DFT results

Compound & Symmetry & Case & Functional & Remark & Isotropic ²⁹Si hyperfine parameter A_iso [MHz] & Axial component b of the ²⁹Si hyperfine tensor (A∥ = a + 2b) [MHz] \\
\hline
alpha-quartz silica & - & pair made of a sulfur-on-oxygen substitution and a vacant silicon site, charge -1, spin 1/2, about C1 symmetry, nucleus: Si with 4 O at 1.58 to 1.65 Å, 3.23 Å from the atom with the most spin & PBEsol on HSE06 geometries & this charge is never the stable one; the isotropic part lacks core polarization & -3.71 & -2.86 \\
diamond cubic Si & Fd-3m & Se on Si's site next to interstitial Ni, charge +1, spin 1/2, about Cs symmetry, nucleus: Si with 4 Si at 2.35 to 2.36 Å, 9.17 Å from the atom with the most spin & PBEsol on HSE06 geometries & probably depends on the cell's size; the isotropic part lacks core polarization & -20.0 & -1.22 \\
4H-SiC & P63mc & C on Si's site next to C on Si's site, 4H polytype, charge +1, spin 1/2, on the quasi-cubic site of Si and the quasi-cubic site of Si, about C1 symmetry, nucleus: Si with 4 C at 1.87 to 1.90 Å, 1.9 Å from the atom with the most spin & PBEsol on HSE06 geometries & the isotropic part lacks core polarization & 25.3 & 0.42 \\
zircon-type hafnium silicate & - & iron-on-hafnium substitution, charge -2, spin 2, about D2d symmetry, nucleus: Si with 4 O at 1.60 to 1.64 Å, 2.99 Å from the atom with the most spin, mean of 2 alike & HSE06 & the isotropic part lacks core polarization & 0.31 & -0.56 \\
β-silicon nitride & P6₃/m & iridium interstitial defect, charge +1, spin 1, about S6 symmetry, nucleus: Si with 4 N at 1.71 to 1.76 Å, 2.81 Å from the atom with the most spin, mean of 6 alike & PBEsol on HSE06 geometries & the isotropic part lacks core polarization & 0.66 & -0.49 \\